clean Ge(100)-p(2×2) surface with asymmetric dimers, surface Ge atom (bonded to 3 Ge, and to Cl of the adsorbate; 0.6 Å below the adsorbate-free surface's top heavy atom) beside intact adsorbed AlCl3, θ = 0.78 nm⁻²; r2SCAN ΔSCF on r2SCAN+rVV10 geometries (remark: its lab check passed, but had no case like this; a 3p hole stands in for the 3d one); Ge 3d5/2 binding energy (referenced to the vacuum level of the adsorbate-free surface, calibrated to one measured line) 34.19 eV; ΔBE(Ge 3d5/2) vs. the substrate peak 0.39 eV; ΔBE_initial(Ge 3d5/2) vs. substrate peak 0.30 eV; Ge 3d5/2 core-level shift from the substrate line (final-state part only) 0.09 eV